Computed values

r²SCAN+U gives BeFeCrO4 (Pnma) a ρ_calc of 4.63 g/cm3.
r²SCAN predicts that Ba2AlAtO6 (Fm-3m) has a ρ_calc of 7.27 g/cm3.
r²SCAN+rVV10 gives Sn2GeAs4 (P-421m) (spin polarization neglected) a ρ_calc of 6.08 g/cm3, a crystal binding energy relative to isolated atoms of 3.34 eV atom⁻¹ and a DOS(EF) of 0.183 per eV per atom.
r²SCAN gives Rh2PtSn (Pmmn) a ρ_calc of 13.87 g/cm3, a signed distance to the hull of all other phases (positive above) of 60 meV per atom, a crystal binding energy relative to isolated atoms of 5.23 eV atom⁻¹ and a DOS(EF) of 1.07 per eV per atom.
r²SCAN gives Sr2Fe3RuSi4 (P1) a ρ_calc of 5.27 g/cm3, a signed distance to the hull of all other phases (positive above) of 88 meV per atom, a crystal binding energy relative to isolated atoms of 4.63 eV atom⁻¹ and a DOS(EF) of 0.41 per eV per atom.
r²SCAN gives La4O5 (P-3m1) a ρ_calc of 6.32 g/cm3 and a crystal binding energy relative to isolated atoms of 6.72 eV atom⁻¹.
r²SCAN gives FePdPt (P4mm) a ρ_calc of 13.86 g/cm3, a signed distance to the hull of all other phases (positive above) of 17 meV per atom, a crystal binding energy relative to isolated atoms of 5.04 eV atom⁻¹ and a DOS(EF) of 0.70 per eV per atom.
r²SCAN predicts that MgFeAg2 (Pmma) has a ρ_calc of 7.54 g/cm3, a signed distance to the hull of all other phases (positive above) of 73 meV per atom, a crystal binding energy relative to isolated atoms of 3.07 eV atom⁻¹ and a DOS(EF) of 0.39 per eV per atom.
r²SCAN gives Ta3Mo3C (P21/m) a ρ_calc of 13.12 g/cm3, a signed distance to the hull of all other phases (positive above) of 75 meV per atom, a crystal binding energy relative to isolated atoms of 7.21 eV atom⁻¹ and a DOS(EF) of 0.42 per eV per atom.
r²SCAN+rVV10 gives Sb2SiSe5 (P-1) a ρ_calc of 4.60 g/cm3, a signed distance to the hull of all other phases (positive above) of 37 meV per atom and a crystal binding energy relative to isolated atoms of 3.32 eV atom⁻¹.
r²SCAN+rVV10 predicts that RhOSe (R-3m) has a ρ_calc of 7.33 g/cm3, a signed distance to the hull of all other phases (positive above) of 270 meV per atom, a crystal binding energy relative to isolated atoms of 4.28 eV atom⁻¹ and a DOS(EF) of 0.70 per eV per atom.
r²SCAN predicts that Li4CaSeI4 (P3m1) has a ρ_calc of 3.47 g/cm3, a signed distance to the hull of all other phases (positive above) of 50 meV per atom and a crystal binding energy relative to isolated atoms of 3.12 eV atom⁻¹.
r²SCAN predicts that CaSiF6 (R-3) has a ρ_calc of 2.80 g/cm3, a signed distance to the hull of all other phases (positive above) of -65 meV per atom and a crystal binding energy relative to isolated atoms of 5.27 eV atom⁻¹. When CaSiF6 (phase not stated) is measured, the density is 2.662 g/cm³ (290.7 K).
r²SCAN+rVV10 predicts that YB3O6 (C2/c) has a ρ_calc of 3.81 g/cm3, a signed distance to the hull of all other phases (positive above) of 6 meV per atom and a crystal binding energy relative to isolated atoms of 7.05 eV atom⁻¹.
r²SCAN predicts that Sc5Co4Pd6Al4Sb (I-4) has a ρ_calc of 7.12 g/cm3, a signed distance to the hull of all other phases (positive above) of 69 meV per atom, a crystal binding energy relative to isolated atoms of 4.76 eV atom⁻¹ and a DOS(EF) of 0.39 per eV per atom.
r²SCAN gives VCrGe2 (C2/m) a ρ_calc of 6.61 g/cm3, a signed distance to the hull of all other phases (positive above) of 49 meV per atom, a crystal binding energy relative to isolated atoms of 4.10 eV atom⁻¹ and a DOS(EF) of 0.34 per eV per atom.
r²SCAN+rVV10 predicts that SiSO4 (P1) has a ρ_calc of 2.56 g/cm3, a signed distance to the hull of all other phases (positive above) of 32 meV per atom and a crystal binding energy relative to isolated atoms of 5.25 eV atom⁻¹.
r²SCAN predicts that Sr2NiN2 (I4/mmm) has a ρ_calc of 4.79 g/cm3, a signed distance to the hull of all other phases (positive above) of -65 meV per atom and a crystal binding energy relative to isolated atoms of 4.29 eV atom⁻¹.
r²SCAN+rVV10 predicts that Co2NbTe6 (P63/mmc) has a ρ_calc of 7.49 g/cm3, a signed distance to the hull of all other phases (positive above) of 21 meV per atom, a crystal binding energy relative to isolated atoms of 3.82 eV atom⁻¹ and a DOS(EF) of 0.54 per eV per atom.
r²SCAN+U gives Li3MnO4 (P-43m) a ρ_calc of 2.83 g/cm3 and a signed distance to the hull of all other phases (positive above) of 91 meV per atom.
r²SCAN+rVV10 predicts that AgSn2Bi3 (P3m1) has a ρ_calc of 8.38 g/cm3, a signed distance to the hull of all other phases (positive above) of 20 meV per atom, a crystal binding energy relative to isolated atoms of 2.94 eV atom⁻¹ and a DOS(EF) of 0.12 per eV per atom.
r²SCAN predicts that BaFe12O19 (P63mc) has a ρ_calc of 5.34 g/cm3, a signed distance to the hull of all other phases (positive above) of 6 meV per atom and a crystal binding energy relative to isolated atoms of 5.29 eV atom⁻¹. When BaFe12O19 (magnetoplumbite, P63/mmc) is measured, the density is 5.3 g/cm³ (298 K, theoretical (X-ray) density).
r²SCAN gives Ni2Au (P-1) a ρ_calc of 13.23 g/cm3, a signed distance to the hull of all other phases (positive above) of 81 meV per atom, a crystal binding energy relative to isolated atoms of 4.16 eV atom⁻¹ and a DOS(EF) of 0.65 per eV per atom.
r²SCAN+rVV10 predicts that Bi3InTe6 (C2/m) has a ρ_calc of 6.95 g/cm3, a signed distance to the hull of all other phases (positive above) of 19 meV per atom and a crystal binding energy relative to isolated atoms of 2.82 eV atom⁻¹.